A neutral missing germanium atom in TiGeO4 (I4_1/a, tetragonal) (24 atoms/cell) was studied in r²SCAN, where its cell spin magnetic moment equals 4 Bohr magnetons and its maximum spin magnetic moment on a single atom equals 0.676 Bohr magnetons.

The (100) surface of Al3PSb2 (Imm2) (8.4 Å film) was studied in LAK (remark: doubtful: it includes the strain energy of another functional's geometry), where its γ_surf equals 0.70 J m⁻².

Within rVV10, a nitrogen substitutional on oxygen (site 10 of 12) in ordered W0.25Mo0.75O3 (Pm, monoclinic) (doped with 8.33% nitrogen) is found to have a cell spin magnetic moment of 1 Bohr magnetons and a maximum spin magnetic moment on a single atom of 0.552 Bohr magnetons.

Within HSE, Pb substituting for Ga (site 1 of 2) in In2GaP3 (P3m1) (1 in 6) (remark: doubtful) is found to have a cell spin magnetic moment of 0.500 Bohr magnetons and a maximum spin magnetic moment on a single atom of 0.059 Bohr magnetons.

Within GGA-PBE, RbAlHf2O6 (P4/mmm) is found to have an E_f of -2.91 eV per atom.

PdNiGe(100) surface (P4/nmm, tetragonal) (7.3 Å slab) was studied in GGA-PBE, where its mean NN distance equals 2.414 angstrom, its film thickness (nucleus to nucleus) equals 5.582 angstrom and its shortest interatomic contact equals 2.359 angstrom.

RuCoNiPt2Al5 (Amm2, orthorhombic) was studied in PET-OMat-S (machine-learned potential), where its S-wave velocity of the polycrystalline material equals 2.659 km/s and its Debye temperature Θ_D from the average sound velocity equals 374.5 K.

The (110) surface of zinc-blende GaP (F-43m) (7.8 Å film) was studied in SevenNet-0 (machine-learned potential), where its γ_surf equals 0.69 J m⁻². In the lab, it shows a surface energy of 1.9 J/m² (zinc-blende, (110) face).